Calculated properties

An O vacancy with added Cl (charge 0; spin moment 1 μB; 0.6 Å into the orthorhombic Hf0.5Zr0.5O2 from the interface; nearest its centre are Cl at 0.0 Å, Zr at 2.4 Å and Hf at 2.5 Å) in a stack of orthorhombic Hf0.5Zr0.5O2(100) slab supported on non-crystalline SiO2 was studied in PBEsol on HSE06 geometries (remark: atoms' shifts narrowly missed their lab check; one small model of the interface; the alloy is an ordered stand-in), where its initial-state Zr 3d binding energy shift due to the defect, for a single atom 2.4 Å from the defect centre equals -0.26 eV, its initial-state Hf 4f binding energy shift due to the defect, for a single atom 2.5 Å from the defect centre equals 0.51 eV, its initial-state ΔBE(O 1s) due to the defect (single atom, lower ΔBE of 2 site types 2.7 Å from defect center) equals -0.04 eV, its initial-state contribution to the defect-induced O 1s binding-energy shift ΔE_B of an individual atom 2.7 Å from the defect center (algebraically higher of 2 distinct shifts at that distance) equals 0.10 eV, its initial-state ΔBE(O 1s) due to the defect (single atom, lower ΔBE of 2 site types 2.8 Å from defect center) equals -0.03 eV and its defect-induced ΔE_B(O 1s) (initial state, averaged over 2 atoms 2.8 Å from the defect center, higher of 2 distinct values there) equals 0.17 eV.